Simulation summary

Compound & Symmetry & Case & Functional & Remark & E_vac − E_VBM [eV] \\
\hline
ZnIn2GeN4 & I-42m, tetragonal & (100) facet, 9.5 Å film & HSE06 hybrid DFT & - & 6.18 \\
KFeCl4 & P21/c, monoclinic & (001) facet, 14.6 Å film & r²SCAN+rVV10 & - & 7.68 \\
Hf2SnS6 & P-31m, trigonal & 2D form, 2 layers & rVV10 & - & 6.73 \\
GaAlS2Se & Cm, monoclinic & (010) facet, 9.3 Å film & r²SCAN+rVV10 & doubtful: the cells may differ in a second way, such as a distortion that only some of them made, so their differences needn't come from the stated change & 6.34 \\